Simulation summary

r²SCAN predicts that LaGdO2 (R-3m, no. 166) has a net magnetization of 0.00 Bohr magnetons per atom. r2SCAN+rVV10 gives SrCl2F8 (I422) a net magnetization of 0.00 Bohr magnetons per atom.